Simulation summary

With r2SCAN meta-GGA, we obtain for AgIn5(010) in Cmmm, No. 65 (13.1 Å thick film) (remark: doubtful) a DOS near E_F (about ±0.2 eV) of 0.399 states/eV per atom.

Calculations on Ti6Bi2P(10-10) in P-62m, No. 189 (12.5 Å thick film) with HSE06 hybrid DFT yield a DOS near E_F (about ±0.2 eV) of 0.457 states/eV per atom.

Calculations on Sc3NiZn2(010) in Cmmm, No. 65 (6.9 Å thick film) with r2SCAN meta-GGA yield a DOS near E_F (about ±0.2 eV) of 1.111 states/eV per atom.

Calculations on NiCuAl3 in R3m, No. 160 with DFT-LDA yield a DOS near E_F (about ±0.2 eV) of 0.383 states/eV per atom.

Calculations on a (10-10)-oriented slab of Zr6CuAs2 (film thickness ~13 Å, plane indexed on the ordered lattice, Nb replacing the outermost Zr atoms) with DFT (PBEsol) (remark: doubtful) yield a DOS near E_F (about ±0.2 eV) of 0.988 states/eV per atom and a largest atomic spin magnetic moment of 0.426 μB.

Calculations on an ultrathin sheet of Hf3VS4Se4 in Pm, No. 6 (2-layer slab) with r2SCAN meta-GGA yield a DOS near E_F (about ±0.2 eV) of 0.177 states/eV per atom, a spin polarisation in the vicinity of the Fermi level of 79.45 % and a largest atomic spin magnetic moment of 1.246 μB.

Calculations on the (100) surface of Mn2Fe3Ni2 in C2/m (4.9 Å film) with HSE06 hybrid DFT (remark: not the ground state) yield a DOS near E_F (about ±0.2 eV) of 0.311 states/eV per atom, a spin polarisation in the vicinity of the Fermi level of -26.90 % and a largest atomic spin magnetic moment of 3.674 μB.

Calculations on CaPdNiP2 in I-4m2 with DFT (PBEsol) yield a DOS near E_F (about ±0.2 eV) of 0.416 states/eV per atom, a G_VRH of 60.65 GPa, a polycrystalline Young's modulus (Hill) of 157.3 GPa, a second-order elastic constant C11 of 208.6 GPa, a second-order elastic constant C12 of 63.44 GPa and a second-order elastic constant C13 of 98.60 GPa.

Calculations on the (110) surface of YRhPdZn in F-43m (4.5 Å film) with r²SCAN+D3(BJ)-ATM yield a DOS near E_F (about ±0.2 eV) of 0.402 states/eV per atom.

With DFT (PBEsol), we obtain for Nb2W3Mo6(110) in C2/m, No. 12 (8.8 Å thick film) a DOS near E_F (about ±0.2 eV) of 0.859 states/eV per atom.

With HSE06 hybrid DFT, we obtain for a (110)-oriented slab of Zr3Fe2Rh (film thickness ~9 Å, {110}-oriented with respect to the parent cubic axes, Ni in place of the outermost Fe) a DOS near E_F (about ±0.2 eV) of 0.429 states/eV per atom, a spin polarisation in the vicinity of the Fermi level of 15.78 % and a largest atomic spin magnetic moment of 2.139 μB.

With r2SCAN meta-GGA, we obtain for a (110)-oriented slab of RuPdGa2 (thickness ~9 Å, Sn replacing the outermost Ga atoms) a DOS near E_F (about ±0.2 eV) of 0.404 states/eV per atom.

With MS-PBEl, we obtain for LaRhP(110) in I41md, No. 109 (7.2 Å thick film) a DOS near E_F (about ±0.2 eV) of 0.461 states/eV per atom.

With vdW-DF2, we obtain for Ta2NbAsP2 in Amm2, No. 38 a DOS near E_F (about ±0.2 eV) of 0.178 states/eV per atom.

With r2SCAN meta-GGA, we obtain for TiCoNiCu in P4mm a DOS near E_F (about ±0.2 eV) of 0.334 states/eV per atom, an average band velocity magnitude at E_F of 3.809 10⁵ m/s, a spin polarisation in the vicinity of the Fermi level of 0.71 % and a largest atomic spin magnetic moment of 1.152 μB.

With SOGGA, we obtain for a sheet of ZrSnS2Te2 in Pm (5 layers) a DOS near E_F (about ±0.2 eV) of 0.261 states/eV per atom.

Calculations on PtCu3(100) in I4/mmm, No. 139 (7.4 Å thick film) with DFT-LDA yield a DOS near E_F (about ±0.2 eV) of 0.384 states/eV per atom.

Calculations on the (110) surface of HfTa3WC5 in I4mm (8.9 Å film) with DFT (PBEsol) yield a DOS near E_F (about ±0.2 eV) of 0.340 states/eV per atom.

Calculations on WRuNiSi3(11-20) in R3m, No. 160 (3.9 Å thick film) with r²SCAN+rVV10 yield a DOS near E_F (about ±0.2 eV) of 0.619 states/eV per atom.

Calculations on ScAu2Al(110) in Fm-3m, No. 225 (11.5 Å thick film) with r²SCAN+D3(BJ) yield a DOS near E_F (about ±0.2 eV) of 0.469 states/eV per atom.

With r2SCAN meta-GGA, we obtain for the (101) surface of CoPd4Al5 in P4/mmm (8.7 Å film) a DOS near E_F (about ±0.2 eV) of 0.387 states/eV per atom, a spin polarisation in the vicinity of the Fermi level of -3.14 % and a largest atomic spin magnetic moment of 0.943 μB.

Calculations on Zr2Co2Sn(100) in Cmmm, No. 65 (7.8 Å thick film) with r2SCAN meta-GGA yield a DOS near E_F (about ±0.2 eV) of 0.718 states/eV per atom.

Calculations on HfTi3C2As2(11-20) in P3m1, No. 156 (6.4 Å thick film) with HSE06 hybrid DFT yield a DOS near E_F (about ±0.2 eV) of 0.453 states/eV per atom.

Calculations on the (10-10) surface of Y3CuGa2Al3 in P-62m (17.9 Å film) with r2SCAN meta-GGA yield a DOS near E_F (about ±0.2 eV) of 0.376 states/eV per atom.